Simulation summary

Formula, Symmetry, Method, Result
RbCdIrCl6, "P312, trigonal", r²SCAN+rVV10, G 8.3 GPa; Young's modulus 22.0 GPa; Poisson's ratio 0.33; density ρ 3.84 g/cc; bulk modulus of elasticity 19.6 GPa; universal anisotropy 1.5
Sr5Rh2Zn5, C2/m, r2SCAN, second-order elastic constant C44 19.0 GPa; second-order elastic constant C55 12.7 GPa; second-order elastic constant C66 20.0 GPa; second-order elastic constant C15 2.5 GPa; second-order elastic constant C25 5.3 GPa; second-order elastic constant C35 0.7 GPa
Y2FeAu, "P4/mmm, tetragonal", r2SCAN, bare intraband plasma frequency ħω_p 3.41 eV; smallest eigenvalue of the unscreened plasma frequency tensor 2.31 eV; lowest volume plasmon energy E_p 12.11 eV; −ε_1/ε_2 at 633 nm 0.36; solar absorptivity of the opaque material 42 %; daylight transmission at 10 nm thickness 42 %
YSn3, "Amm2, orthorhombic", r2SCAN, theoretical E_g (with SOC) 0.00 eV
LaCuSb2, "P4/nmm, tetragonal", r²SCAN+rVV10, L* (CIELAB colour) 74; a* value -1; yellowness (b*) -1; C*_ab 1
Sr2MnN3, "P-1, triclinic", HSE06, theoretical energy band gap 1.74 eV
Ruddlesden-Popper SrLa2Al2O7, I4/mmm, r2SCAN, avg. Bader vol. (Sr) 14.8 Å³; avg. Bader vol. (La) 17.3 Å³; avg. Bader vol. (Al) 3.2 Å³; avg. Bader vol. (O) 12.7 Å³
AgZnScF6, "P-31c, trigonal", r²SCAN shifted to the HSE06 gap, static refractive index n(0) 1.52; optical permittivity ε_opt 2.32; refractive index at a wavelength of 589 nm 1.54; long-wavelength Δn 0.024; refractive-index anisotropy at 589 nm 0.025; reciprocal dispersive power 64
La5Ni4, C2/m, r2SCAN, ε_2^inter(3 eV) 13; ε_2^inter(5 eV) 5.6
Hf2CoIrAs2, "Pm, monoclinic", r2SCAN, formation energy per atom -0.88 eV atom⁻¹
Ba2LuO4, "I4/mmm, tetragonal", r2SCAN, reflection dip wavelength λ_dip 480 nm; minimum reflectance of the dip 4 %
SrPd4Ag2, "I4/mmm, tetragonal", r2SCAN, DOS(E_F) 0.30 per eV per atom
KBaTaS4, "P21/m, monoclinic", r²SCAN+rVV10, distance to the convex hull 16 meV/atom; E_coh 5.10 eV atom⁻¹; density ρ 3.91 g/cc; SOC-corrected formation energy -1.697 eV atom⁻¹
BaPdF4, "Fddd, orthorhombic", r2SCAN, formation energy per atom -2.75 eV atom⁻¹
RbMnSbI6, P312, r²SCAN+U+rVV10, electron density-of-states effective mass 2.0 m_e; effective conduction band density of states (300 K) 7.3e+19 per cm³; energy offset of the next same-spin conduction band 0.01 eV; m_h 9.5 m_e; density of states effective mass of holes 11 m_e; effective density of states in the valence band at room temperature 9.4e+20 per cm³
Cs2PbThS4, "P2/m, monoclinic", r²SCAN+rVV10, m_e* along b 0.46 m_e; electron effective mass along [101] 0.58 m_e; m_e* at 6° from [10−1] 2.8 m_e
BaAuGa11, "C2/m, monoclinic", r2SCAN, ε_2^inter(0.5 eV) 144; ε_2^inter(0.75 eV) 122; ε_2^inter(1 eV) 89; ε_2^inter(1.25 eV) 71; ε_2^inter(1.5 eV) 59; ε_2^inter(2 eV) 32
SrSiTeO6, "P312, trigonal", r²SCAN shifted to the HSE06 gap, direct-transition absorption onset at α = 1 × 10⁴ cm⁻¹ 5.72 eV; theoretical excess of the optical onset over the energy gap 0.30 eV; direct-transition absorption onset at α = 10 × 10⁴ cm⁻¹ 6.11 eV; direct-transition absorption coefficient α(589 nm) 0.00 per μm; photovoltaic efficiency limit of a 0.5 μm film from direct optical transitions 0.0 %
La3AsS2, "Immm, orthorhombic", r²SCAN+rVV10, ε_2^inter(3 eV) 4.3; ε_2^inter(5 eV) 5.4
Ti2Si2O7, "C2/m, monoclinic", r²SCAN+U, electron occupation of the 3d subshell per titanium atom 2.1; DOS-weighted average of E − E_VBM over occupied Ti 3d states -3.05 eV; electron occupation of the 3p subshell per silicon atom 0.9; DOS-weighted average of E − E_VBM over occupied Si 3p states -6.80 eV; electron occupation of the 2p subshell per oxygen atom 5.1; DOS-weighted average of E − E_VBM over occupied O 2p states -5.08 eV
TlPdI2Br6, "P1, triclinic", r²SCAN+rVV10, average palladium spin moment with its induced spin polarisation included 0.80 μB
SiPN3, "Cc, monoclinic", r²SCAN shifted to the HSE06 gap, static refractive index n(0) 1.94; optical permittivity ε_opt 3.77; refractive index at a wavelength of 589 nm 1.97; long-wavelength Δn 0.095; refractive-index anisotropy at 589 nm 0.106; reciprocal dispersive power 48
Co2VIn, "P4/mmm, tetragonal", r2SCAN, magnetic moment 0.07 μ_B/atom
BiZrSbO6, "P-31c, trigonal", r2SCAN, "B/G ratio 2.23; longitudinal wave speed c_L 5.74 km s⁻¹; S-wave velocity V_S 3.04 km s⁻¹; mean sound velocity v_m 3.40 km s⁻¹; θ_Debye 421 K; κ_L,min 1.1 W/(m·K)"